Computed values

Crystal, Case, Theory, Remark, E_vac − E_VBM [eV]
ordered InTe₀.₅Se₀.₅, "2D sheet, two layers, parallel, Se over Te", PBE, doubtful, 4.98
indium(II) telluride (InTe), "2D sheet, two layers, turned 180°, Te over In", RPBE+D3(BJ), -, 5.01
indium(II) selenide (InSe), "2D sheet, two layers, parallel, Se over a hollow", LDA, -, 5.70
PtSSe, "2D sheet, two layers, parallel, S over S", PBE+D3(BJ), doubtful, 4.62
platinum(IV) sulfide (PtS₂), "2D sheet, two layers, turned 180°, S over a deeper S", PBE, doubtful, 5.67
BiSbSe2Te, "sheet, two layers, turned 180°, Se over Te", HSEsol, doubtful, 5.65
tungsten(IV) oxide (WO₂), "2D sheet, two layers, turned 180°, O over O", PBE0@PBE, -, 6.97
ordered In₀.₅Ga₀.₅Se, "2D sheet, two layers, turned 180°, Se over In", LDA, doubtful, 5.83
MoSeTe, "2D sheet, two layers, turned 180°, Se over Te", HSE06, doubtful, 4.51
PbCl2, "sheet, two layers, turned 180°, Cl over Cl", HSE06@PBE, -, 8.03
ordered In₀.₅Ga₀.₅Se₀.₅Te₀.₅, "2D sheet, two layers, parallel, Se over Te", PBE+D4, doubtful, 4.89
Hf2N2IBr, "sheet, two layers, turned 180°, I over Hf", r2SCAN+rVV10, doubtful, 5.63
SnS2, "sheet, two layers, turned 180°, S over S", HSE06+D3(BJ), -, 7.33
ordered In₀.₅Ga₀.₅S₀.₅Se₀.₅, "2D sheet, two layers, turned 180°, S over Se", vdW-DF2, doubtful, 5.66
ScSbSe₂Te, 2D sheet, HSE03, doubtful, 4.87
Bi₂Te₂Se, 2D sheet, revPBE+D3(BJ), -, 5.27
molybdenum(IV) sulfide (MoS₂), "2D sheet, two layers, parallel, S over S", HSE06, -, 6.13
InS, "sheet, two layers, parallel, S over S", HSE06, -, 6.71
tungsten disulphide (WS₂), "2D sheet, two layers, parallel, S over S", PBE+D3(BJ), -, 5.49
nickel dibromide (NiBr₂), "2D sheet, two layers, parallel, Br over Ni", PBE+D3(BJ), -, 5.91
hafnium(IV) selenide (HfSe₂), "2D sheet, two layers, parallel, Se over a deeper Se", r²SCAN, -, 5.78
PtSe2, "sheet, two layers, parallel, Se over Se", HSE06, -, 5.79
ordered InSe₀.₅S₀.₅, "2D sheet, two layers, turned 180°, Se over S", PBE+D3(BJ), doubtful, 6.14
ZrAsBr, 2D sheet, r²SCAN, doubtful, 5.46
Sb₂SeTe₂, 2D sheet, PBE+D3, doubtful, 5.41
Bi2Se3, "sheet, two layers, turned 180°, Se over Se", PBE+D3, -, 5.79
InSbTe3, sheet, r²SCAN, doubtful, 4.94
Sb2SSeTe, "sheet, two layers, parallel, Te over S", HSE03, "doubtful: the step to a band edge, which was taken from another method's bands, may not hold here", 5.94
BiSbS₃, "2D sheet, two layers, turned 180°, S over Bi", r2SCAN+D3(BJ), doubtful, 6.11
BiSbTe3, "sheet, two layers, turned 180°, Te over a deeper Te", r²SCAN, doubtful, 4.92
ordered In₀.₅Ga₀.₅S₀.₅Te₀.₅, "2D sheet, two layers, turned 180°, S over Te", LDA, doubtful, 4.89
GeBi₂Te₄, 2D sheet, HSE06@PBE, -, 5.40